DFT results

rev-vdW-DF2 gives CHCH2OH* → CCH2OH* + H* on Ru(0001) (remark: this method missed its lab check) a forward activation barrier from the adsorbed reactant of 0.19 eV.